Computed values

* YAlIrO₆ (P3̄1c, no. 163): r²SCAN splitting between the top valence band and the next same-spin band 0.10 eV
* Sr3Fe2CmO8 (Amm2): r²SCAN+U splitting between the top valence band and the next same-spin band 0.31 eV
* BiCoIrO₆ (P4₂nm, no. 102): r²SCAN+U splitting between the top valence band and the next same-spin band 0.00 eV
* C₁₆H₄₀CuN₁₄ (I4/m, no. 87): r²SCAN+rVV10 splitting between the top valence band and the next same-spin band 0.75 eV, energy separation between the spin-up and spin-down valence-band maxima 0.62 eV
* CeUVO₆ (P3̄1c, no. 163): r²SCAN+U splitting between the top valence band and the next same-spin band 0.00 eV, energy separation between the spin-up and spin-down valence-band maxima 2.36 eV
* MgCoCl₄·8H₂O (P1̄, no. 2): r²SCAN+U+rVV10 splitting between the top valence band and the next same-spin band 0.01 eV
* CeHICl (P6₃mc, no. 186): r²SCAN+rVV10 splitting between the top valence band and the next same-spin band 0.00 eV, energy separation between the spin-up and spin-down valence-band maxima 1.69 eV
* Cm₂PoS₂ (P3̄m1, no. 164): r²SCAN+rVV10 splitting between the top valence band and the next same-spin band 0.00 eV
* AgPdTi2F11 (C2/m): r²SCAN splitting between the top valence band and the next same-spin band 0.03 eV
* Cs₂TcCl₅F (I4mm, no. 107): r²SCAN+rVV10 splitting between the top valence band and the next same-spin band 0.02 eV
* CsPdCr₂O₈ (P3̄, no. 147): r²SCAN splitting between the top valence band and the next same-spin band 0.83 eV
* Mn7Si3O14 (P21): r²SCAN+U splitting between the top valence band and the next same-spin band 0.00 eV